First-principles data

Formula & Symmetry & System & Method & Computed VBM–CBM gap [eV] \\
\hline
FeCo6Ga5 intermetallic & Cmmm & (010) facet, 6.0 Å film & DFT-HSE06 & 0.0 \\